Calculated properties

SiGe₃O₈ in P-4m2 by HSE06+D3(BJ) (remark: doubtful: it includes the strain energy of another functional's geometry) → enthalpy of mixing ΔH_mix from the Fd-3m end members SiO₂ and GeO₂ 7.690 meV atom⁻¹